DFT results

According to r2SCAN+rVV10, anatase TiO2 co-doped with 1 Mg and 1 W on Ti sites per 16 formula units (zero-stress geometry, most favorable configuration found, SG Pmm2) (remark: not checked against measurements) has a mean bond length of Ti of 1.943 Å, a shortest bond of Ti of 1.855 Å, an effective coordination number of Ti of 5.9, a largest displacement of Ti from its ideal site of 0.11 Å, a mean bond length of Mg of 2.028 Å and a shortest bond of Mg of 1.985 Å.
According to r2SCAN+rVV10, anatase TiO2 with 1 Gd for Ti and 1 Ta for Ti in 16 formula units (lowest arrangement found, stress-free, space group P1) (remark: not checked against measurements) has a mean bond length of Ti of 1.945 Å, an effective coordination number of Ti of 5.8, a mean bond length of Gd of 2.189 Å, an effective coordination number of Gd of 5.8, a mean bond length of Ta of 1.976 Å and an effective coordination number of Ta of 5.9.